First-principles data

ordered MgS0.5Se0.5 in R-3m (-2% biaxial strain in the (0001) plane) was studied in r²SCAN, where its energy relative to the unstrained cell equals 8.233 meV/atom and its mean in-plane stress, positive in tension equals -3.544 GPa.
Within r²SCAN, B3N2P in I-4m2 (+1.5% biaxial strain in the (110) plane, other dimensions held) is found to have an energy relative to the unstrained cell of 7.051 meV/atom and a mean in-plane stress, positive in tension of 10.05 GPa.
GeSi5 in P3m1 (-2.25% biaxial strain in the (0001) plane, other dimensions held) was studied in SCAN+rVV10, where its energy relative to the unstrained cell equals 17.01 meV/atom and its mean in-plane stress, positive in tension equals -6.157 GPa.
Hf2SnS4Se2 in P-3m1 (+5.4% shear strain between [0001] and [1-100]) was studied in vdW-DF-cx, where its energy relative to the unstrained cell equals 1.602 meV/atom and its shear stress equals 0.375 GPa.
Within r²SCAN, ordered PtS0.5Se0.5 in P-4m2 (-3% uniaxial strain along [110]) is found to have an energy relative to the unstrained cell of 1.929 meV/atom and a uniaxial stress, positive in tension of -0.988 GPa.
Within vdW-DF2, ordered Ga0.25Al0.75N in P-43m (-0.75% biaxial strain in the (001) plane) is found to have an energy relative to the unstrained cell of 1.170 meV/atom and a mean in-plane stress, positive in tension of -2.133 GPa.
L10 FePt in P4/mmm (+2% uniaxial strain along [100]) was studied in MEAM (force field), where its energy relative to the unstrained cell equals 2.639 meV/atom and its uniaxial stress, positive in tension equals 3.135 GPa.
CrMn2Ni in Fm-3m (+1.2% biaxial strain in the (001) plane) was studied in MEAM (force field), where its energy relative to the unstrained cell equals 0.734 meV/atom and its mean in-plane stress, positive in tension equals 1.024 GPa.